Computed values

With PBEsol, we obtain for Pt diffusion along the coincidence interface of Rh(111) with O-terminated α-quartz SiO2(0001) (matched at 13:4 surface cells, rotated by 13.9°, SiO2 strained by -1.5% and -1.5%) (remark: the same calculation in r2SCAN missed its lab check; an idealized interface) an Em of the Pt–vacancy complex on Rh sites, ∥ [1̄01] of 2.22 eV, an Em of the Pt–vacancy complex on Rh sites, ∥ [12̄1] of 2.22 eV, an Em^[1̄01] (Pt interstitial/interstitialcy) of 2.61 eV and an Em^[12̄1] (Pt interstitial/interstitialcy) of 2.61 eV.